DFT results

We ran PBEsol+DMFT on PdZnF4 (I-4) (remark: doubtful: the run may have ended in a false, metastable or unconverged electronic or spin state) and found that its maximum long-time d-shell magnetic moment in the paramagnetic phase is 1.842 μB and its largest instantaneous d-shell moment m$_{inst}$ is 1.882 μB.
We ran PBEsol+DMFT on the point defect $\mathrm{Na_{Mo}}$ in rhombohedral MoB$_{2}$ (substitution level 1/8) and found that its maximum long-time d-shell magnetic moment in the paramagnetic phase is 0.104 μB and its largest instantaneous d-shell moment m$_{inst}$ is 1.730 μB.